First-principles data

We ran PBEsol+DMFT on CuMnO2 in P-1 and found that its largest screened d-shell local moment in the paramagnetic phase is 3.912 μB and its maximum short-time (τ = 0) d-shell moment is 3.987 μB.
When Fe2Ni5Pd2 in C2/m is calculated with PBEsol+DMFT, the largest screened d-shell local moment in the paramagnetic phase is 2.625 μB and the maximum short-time (τ = 0) d-shell moment is 2.820 μB.
We ran PBEsol+DMFT on NiRh4Sb3Sr2 in P-4m2 and found that its largest screened d-shell local moment in the paramagnetic phase is 0.400 μB, its maximum short-time (τ = 0) d-shell moment is 1.153 μB and its quasiparticle mass enhancement 1/Z is 1.496.
We ran PBEsol+DMFT on BaF5Pd in Immm ((001)-plane biaxial strain: +1%, cell clamped out of plane) and found that its largest screened d-shell local moment in the paramagnetic phase is 0.869 μB and its maximum short-time (τ = 0) d-shell moment is 1.159 μB.
When MgCdCoAs2O8 in P1 (+0.8% biaxial strain in the (001) plane) is calculated with PBEsol+DMFT, the largest screened d-shell local moment in the paramagnetic phase is 2.890 μB and the maximum short-time (τ = 0) d-shell moment is 2.912 μB.
We ran PBEsol+DMFT on RuPt8 in I4/mmm and found that its largest screened d-shell local moment in the paramagnetic phase is 0.663 μB, its maximum short-time (τ = 0) d-shell moment is 1.702 μB and its quasiparticle mass enhancement 1/Z is 1.132.
When Mn3Sb in Cmcm (keeping the Mn3As lattice) is calculated with PBEsol+DMFT, the largest screened d-shell local moment in the paramagnetic phase is 3.266 μB and the maximum short-time (τ = 0) d-shell moment is 3.457 μB.
When ScNbCu4Ga2 in P4/mmm is calculated with PBEsol+DMFT, the largest screened d-shell local moment in the paramagnetic phase is 0.634 μB, the maximum short-time (τ = 0) d-shell moment is 1.857 μB and the quasiparticle mass enhancement 1/Z is 1.391.
When FeNi4Pt in C2/m is calculated with PBEsol+DMFT, the largest screened d-shell local moment in the paramagnetic phase is 2.586 μB and the maximum short-time (τ = 0) d-shell moment is 2.802 μB.
We ran PBEsol+DMFT on AlNi2 in I4/mcm and found that its largest screened d-shell local moment in the paramagnetic phase is 0.098 μB, its maximum short-time (τ = 0) d-shell moment is 0.970 μB and its quasiparticle mass enhancement 1/Z is 1.440.
We ran PBEsol+DMFT on Zr4WMn5 in P4/mmm (on the lattice of Ti4WMn5) and found that its largest screened d-shell local moment in the paramagnetic phase is 0.408 μB, its maximum short-time (τ = 0) d-shell moment is 1.849 μB and its quasiparticle mass enhancement 1/Z is 1.334.
When Mo3Ta4 in P6/mmm is calculated with PBEsol+DMFT, the largest screened d-shell local moment in the paramagnetic phase is 0.093 μB, the maximum short-time (τ = 0) d-shell moment is 1.742 μB and the quasiparticle mass enhancement 1/Z is 1.030.
We ran PBEsol+DMFT on Br2Cr2OTe in Pmmn (under 1 GPa) and found that its largest screened d-shell local moment in the paramagnetic phase is 4.093 μB and its maximum short-time (τ = 0) d-shell moment is 4.198 μB.
We ran PBEsol+DMFT on Sn2V2SSe7 in P3m1 (on the lattice of Ti2V2SSe7) and found that its largest screened d-shell local moment in the paramagnetic phase is 0.616 μB, its maximum short-time (τ = 0) d-shell moment is 1.901 μB and its quasiparticle mass enhancement 1/Z is 1.406.
When La3LuCo4Sn2 in Amm2 (at 3 GPa) is calculated with PBEsol+DMFT, the largest screened d-shell local moment in the paramagnetic phase is 0.400 μB, the maximum short-time (τ = 0) d-shell moment is 1.464 μB and the quasiparticle mass enhancement 1/Z is 1.573.
When BaFeLaO6Ru in P-42_1m is calculated with PBEsol+DMFT, the largest screened d-shell local moment in the paramagnetic phase is 4.248 μB and the maximum short-time (τ = 0) d-shell moment is 4.340 μB.
We ran PBEsol+DMFT on MoOsTa2 in Fm-3m ((111) plane strained biaxially by +1.5%) and found that its largest screened d-shell local moment in the paramagnetic phase is 0.050 μB, its maximum short-time (τ = 0) d-shell moment is 1.660 μB and its quasiparticle mass enhancement 1/Z is 1.027.
We ran PBEsol+DMFT on NiPt3 in P4/mmm (uniaxial ε_[001] = +1.6%, ε⊥ = 0) and found that its largest screened d-shell local moment in the paramagnetic phase is 0.363 μB, its maximum short-time (τ = 0) d-shell moment is 1.068 μB and its quasiparticle mass enhancement 1/Z is 1.325.
We ran PBEsol+DMFT on Ga3LaNi in I4mm and found that its largest screened d-shell local moment in the paramagnetic phase is 0.027 μB, its maximum short-time (τ = 0) d-shell moment is 0.984 μB and its quasiparticle mass enhancement 1/Z is 1.091.
We ran PBEsol+DMFT on Lu6MnAs2 in P-62m (on the lattice of Sc6MnAs2) and found that its largest screened d-shell local moment in the paramagnetic phase is 0.268 μB, its maximum short-time (τ = 0) d-shell moment is 2.040 μB and its quasiparticle mass enhancement 1/Z is 1.077.
We ran PBEsol+DMFT on AuCoLa2Mg in P4/mmm and found that its largest screened d-shell local moment in the paramagnetic phase is 0.000 μB, its maximum short-time (τ = 0) d-shell moment is 1.321 μB and its quasiparticle mass enhancement 1/Z is 1.048.
We ran PBEsol+DMFT on Ba4Hf3TiO11 in P4mm and found that its largest screened d-shell local moment in the paramagnetic phase is 0.965 μB and its maximum short-time (τ = 0) d-shell moment is 1.447 μB.
When FeS (ferrous sulfide) in P-6m2 is calculated with PBEsol+DMFT (remark: not the ground state), the largest screened d-shell local moment in the paramagnetic phase is 1.829 μB, the maximum short-time (τ = 0) d-shell moment is 2.387 μB and the quasiparticle mass enhancement 1/Z is 3.782.
We ran PBEsol+DMFT on ZrTi5AlP2 in Amm2 and found that its largest screened d-shell local moment in the paramagnetic phase is 0.130 μB, its maximum short-time (τ = 0) d-shell moment is 1.657 μB and its quasiparticle mass enhancement 1/Z is 1.189.
When Ir9MnV2 in P4/mmm is calculated with PBEsol+DMFT (remark: not the ground state), the largest screened d-shell local moment in the paramagnetic phase is 3.041 μB and the maximum short-time (τ = 0) d-shell moment is 3.346 μB.
We ran PBEsol+DMFT on B2 CoFe in Pm-3m and found that its largest screened d-shell local moment in the paramagnetic phase is 2.318 μB and its maximum short-time (τ = 0) d-shell moment is 2.619 μB.
When AgFeS2 (silver iron disulfide) in P6_3/mmc is calculated with PBEsol+DMFT, the largest screened d-shell local moment in the paramagnetic phase is 0.950 μB, the maximum short-time (τ = 0) d-shell moment is 1.674 μB and the quasiparticle mass enhancement 1/Z is 2.841.
When B20 chromium monogermanide in P2_13 (under uniaxial strain of +1.5% in the [111] direction) is calculated with PBEsol+DMFT, the largest screened d-shell local moment in the paramagnetic phase is 0.981 μB, the maximum short-time (τ = 0) d-shell moment is 2.227 μB and the quasiparticle mass enhancement 1/Z is 2.001.
When CaFeGe2 in Cmcm is calculated with PBEsol+DMFT, the largest screened d-shell local moment in the paramagnetic phase is 1.181 μB, the maximum short-time (τ = 0) d-shell moment is 1.994 μB and the quasiparticle mass enhancement 1/Z is 2.259.
When BiHf4Ni4Sb3 in Fmm2 is calculated with PBEsol+DMFT, the largest screened d-shell local moment in the paramagnetic phase is 0.049 μB, the maximum short-time (τ = 0) d-shell moment is 1.038 μB and the quasiparticle mass enhancement 1/Z is 1.066.
We ran PBEsol+DMFT on V4Mo in R-3m and found that its largest screened d-shell local moment in the paramagnetic phase is 0.312 μB, its maximum short-time (τ = 0) d-shell moment is 1.906 μB and its quasiparticle mass enhancement 1/Z is 1.298.
We ran PBEsol+DMFT on Pt7Ti in I4/mmm and found that its largest screened d-shell local moment in the paramagnetic phase is 0.045 μB, its maximum short-time (τ = 0) d-shell moment is 1.543 μB and its quasiparticle mass enhancement 1/Z is 1.007.